Simulation summary

Calculations on NaBiTi₂O₆ (P4mm, No. 99) with DFT (r2SCAN) (remark: doubtful) yield a c-axis lattice parameter of 4.403 Å.
Calculations on ordered NbS₀.₇₅Se₁.₂₅ (P3m1, No. 156) (uniaxial strain ε = +1.2% along [11̄00]) with optB86b-vdW yield a near-Fermi-level density of states (DOS, window half-width ≈ 0.4 eV) of 0.737 states/eV per atom.
Calculations on MoRuNi₂ (I4̄m2, No. 119) with MACE-MPA-0 (machine-learned potential) yield a cell volume per atom of 12.9 Å³ per atom.
With DFT (r2SCAN), we obtain for VSe₂ (R3m, No. 160) (P = 4 GPa) a near-Fermi-level density of states (DOS, window half-width ≈ 0.2 eV) of 0.252 states/eV per atom, a mean Fermi speed of 1.868 10⁵ m/s, a spin polarization near the Fermi level of -59.36 % and a largest on-site spin moment of 1.002 Bohr magnetons.
Calculations on AuIrS₂ (R3̄m, No. 166) (uniaxial strain ε = +2% along [0001]) with hybrid DFT (HSE06) yield a cell volume per atom of 19.3 Å³ per atom.
With DSH, we obtain for GaAlBP₃ (P3m1, No. 156) (under biaxial strain of -0.75% in the (0001) plane) a calculated minimum vertical band gap of 1.962 eV.
Calculations on NbPd2 (Immm) with PET-OMat-S (machine-learned potential) yield a formation energy per atom of -0.42 eV per atom.
With PET-MAD-S 1.6 (machine-learned potential), we obtain for Sr₂AuN (R3m, No. 160) a formation energy per atom of -0.74 eV per atom.